crystal	space group	method	longitudinal speed of sound in a polycrystal [km/s]	transverse speed of sound in a polycrystal [km/s]	elastic Debye temperature [K]	lab value
GaAlB2N4	Cm	PBEsol	10.46	6.128	1001	-
Li8Se3S	Pm-3m	PBE	5.298	3.280	415.1	-
zinc blende SiSn	-	r²SCAN	5.189	3.059	334.8	-
platinum	-	EAM (force field)	4.110	1.699	231.8	longitudinal speed of sound 4075 m/s (fcc), transverse speed of sound 1730 m/s (293 K), Debye temperature 225 K (average value)